Computed values

| Compound | Symmetry | System | Functional | Remark | Result |
|---|---|---|---|---|---|
| FeRh4Si2(10-11) | R-3m, #166 | 6.9 Å film | r2SCAN meta-GGA | - | E_vac − EF 4.41 eV |
| Pt2Se10Ta2Ti | Cm, #8 | atomically thin sheet, 2 layers | rVV10 | - | electronic DOS in a window of about ±0.2 eV centered on the Fermi energy 0.337 states/eV per atom |
| In5As2Sb3 | C2/m | neutral O interstitial, 30-atom cell, from the pure elements | DFT-LDA | doubtful: it includes the strain energy of another functional's geometry | defect formation enthalpy ΔHf -1.93 eV |
| In5NP4(11-20) | R3m, #160 | 8.1 Å film | vdW-DF3-opt2 | - | electron affinity (EA) 4.64 eV |